r²SCAN+U shifted to the HSE06 gap gives SrMnF6 (strontium manganese fluoride) in R-3 an onset of direct absorption at 1 per μm of 5.71 eV, a computed onset above band gap of 0.13 eV, an onset of direct absorption at 10 per μm of 6.43 eV, a direct absorption at 589 nm of 0.00 per μm and an efficiency of an ideal solar cell 0.5 μm thick by direct absorption of 0.0 %.